Simulation summary

GGA-PBE predicts that Y2MnS4 (Cmc21) has a calculated least direct gap of 0.80 eV. PBEsol+DMFT at 600 K, paramagnetic gives Pd2Mn3F10 (P42/mnm) (double counting: following, kelvin: 600) a paramagnet's gap by DMFT of 5.2 eV, a paramagnet's largest lasting local moment along one axis by DMFT of 4.9 μB and a largest instantaneous local moment along one axis by DMFT of 4.92 μB. HSEsol predicts that K2CuAuCl6 (I4/m) has a calculated band gap of 1.01 eV. r²SCAN predicts that AlB2 (P6/mmm) has a formation energy of -0.04 eV/atom. Experiment gives AlB2 (P6/mmm) a formation enthalpy of -16 kcal/mol, or -0.231 eV/atom (298 K).